Simulation summary

- K6PbO5 in I4mm: r2SCAN electron occupation of the 2p subshell per oxygen atom 5.2, oxygen 2p band centre (filled states only, valence band top at zero) -0.80 eV
- monoclinic PtZn2Ga8 in C2/m: r2SCAN electron occupation of the 4p subshell per gallium atom 2.1, occupied Ga 4p band centre relative to E_F -3.97 eV
- La2Pd3InGe4 in P-4m2: r2SCAN electron occupation of the 5s subshell per indium atom 1.0, occupied In 5s band centre relative to E_F -6.65 eV, electron occupation of the 5p subshell per indium atom 2.0, occupied In 5p band centre relative to E_F -4.14 eV, electron occupation of the 4s subshell per germanium atom 1.4, occupied Ge 4s band centre relative to E_F -8.78 eV
- orthorhombic K3AuGe4 in Pmmn: r2SCAN electron occupation of the 3p subshell per potassium atom 6.0, potassium 3p band centre (filled states only, valence band top at zero) -14.87 eV, electron occupation of the 5d subshell per gold atom 9.7, gold 5d band centre (filled states only, valence band top at zero) -4.23 eV, electron occupation of the 4s subshell per germanium atom 1.6, germanium 4s band centre (filled states only, valence band top at zero) -7.27 eV
- tetragonal RbKH2Cl4 in I422: r2SCAN electron occupation of the 3p subshell per chlorine atom 5.6, chlorine 3p band centre (filled states only, valence band top at zero) -0.87 eV
- Er2NiSn6 in Cmmm: r2SCAN electron occupation of the 5p subshell per tin atom 2.7, occupied Sn 5p band centre relative to E_F -3.12 eV
- monoclinic Rb2TcI4Br2 in C2/m: r2SCAN+rVV10 electron occupation of the 4p subshell per rubidium atom 6.0, rubidium 4p band centre (filled states only, valence band top at zero) -10.08 eV, electron occupation of the 4d subshell per technetium atom 5.5, technetium 4d band centre (filled states only, valence band top at zero) -2.93 eV, electron occupation of the 5p subshell per iodine atom 5.4, iodine 5p band centre (filled states only, valence band top at zero) -1.60 eV
- hexagonal BaSr2In6O12 in P-6: r2SCAN electron occupation of the 2p subshell per oxygen atom 5.0, oxygen 2p band centre (filled states only, valence band top at zero) -1.48 eV
- BiMnRuO6 in P42nm: r2SCAN+U electron occupation of the 4d subshell per ruthenium atom 5.7, occupied Ru 4d band centre relative to E_F -4.30 eV, electron occupation of the 2p subshell per oxygen atom 4.9, occupied O 2p band centre relative to E_F -4.12 eV
- orthorhombic ScZr2Ni4Ge2Si2 in Immm: r2SCAN electron occupation of the 4s subshell per germanium atom 1.4, occupied Ge 4s band centre relative to E_F -9.21 eV, electron occupation of the 4p subshell per germanium atom 3.1, occupied Ge 4p band centre relative to E_F -3.26 eV, electron occupation of the 3p subshell per silicon atom 3.2, occupied Si 3p band centre relative to E_F -3.89 eV
- tetragonal Mg4RuGa5 in I4mm: r2SCAN electron occupation of the 4d subshell per ruthenium atom 7.7, occupied Ru 4d band centre relative to E_F -2.45 eV, electron occupation of the 4s subshell per gallium atom 1.3, occupied Ga 4s band centre relative to E_F -6.26 eV, electron occupation of the 4p subshell per gallium atom 2.5, occupied Ga 4p band centre relative to E_F -3.22 eV
- cubic TiFeNiSn in F-43m: r2SCAN electron occupation of the 5s subshell per tin atom 1.4, occupied Sn 5s band centre relative to E_F -8.93 eV, electron occupation of the 5p subshell per tin atom 3.3, occupied Sn 5p band centre relative to E_F -4.09 eV